Formula  Symmetry  Case  Functional  Remark  Substitution energy [eV]
bütschliite K2CaC2O6  -  strontium-on-potassium substitution, substituted fraction x = 1/8  PET-OMat-S+D3(BJ) (machine-learned potential)  -  -1.21
Mo2SeTe3  P3m1, No. 156  bromine-on-tellurium substitution (site 1 of 3), substituted fraction x = 1/12  DFT-r2SCAN  doubtful: it includes the strain energy of another functional's geometry  0.61
SnSSe  P2/m, No. 10  iodine-on-selenium substitution, substituted fraction x = 1/8  PBE+D3  doubtful: it includes the strain energy of another functional's geometry  -0.04
MgZnSe2  R3m, No. 160  gallium-on-zinc substitution, substituted fraction x = 1/7  PBE+D3(BJ)  doubtful: it includes the strain energy of another functional's geometry  1.01
CdZn2S2Se  Imm2, No. 44  bromine-on-selenium substitution, substituted fraction x = 1/5  revPBE+D3(BJ)  doubtful: it includes the strain energy of another functional's geometry  0.99
CdTe  C2, No. 5  bismuth-on-cadmium substitution (site 2 of 2), (10-10)-oriented, in-plane biaxial strain of -1.5%, 1 of 12 sites doped  r2SCAN+rVV10  doubtful: it includes the strain energy of another functional's geometry  1.52
IrAl  P3m1  Cd substituting for Al (site 2 of 4), under -3% of biaxial strain in the (0001) plane, 1 in 16  DFT-PBE  -  2.19
Cu2AlGaSe4  I-4, No. 82  tellurium-on-selenium substitution, substituted fraction x = 1/16  DFT-r2SCAN  doubtful: it includes the strain energy of another functional's geometry  0.73
HgTe  F-43m  Sb substituting for Te, 1 in 16  PET-MAD-S 1.6 (machine-learned potential)  -  0.95
WGeSi  I4mm, No. 107  tin-on-germanium substitution, substituted fraction x = 1/9  DFT-r2SCAN  -  1.22
In6P5As  C222, No. 21  gallium-on-indium substitution (next to 1 As and 3 P), substituted fraction x = 1/12  DFT-PBE  -  -0.20
TiMoS4  P-6m2  Fe substituting for Mo, 1 in 4  rev-vdW-DF2  -  2.71
MoSeTe  P-6m2, No. 187  antimony-on-tellurium substitution, substituted fraction x = 1/8  PET-MAD-S 1.6+D3(BJ) (machine-learned potential)  -  0.65
In3Ga2AlN6  P3m1, No. 156  cadmium-on-indium substitution (site 3 of 3), substituted fraction x = 1/9  PET-OMat-S (machine-learned potential)  -  1.86
Pd2Te2SeS  P3m1, No. 156  iodine-on-selenium substitution (site 2 of 2), substituted fraction x = 1/6  DFT (LDA)  doubtful: it includes the strain energy of another functional's geometry  -0.05
Ag  -  substitutional zinc, substituted fraction x = 1/27  DFT-PBE  -  -0.27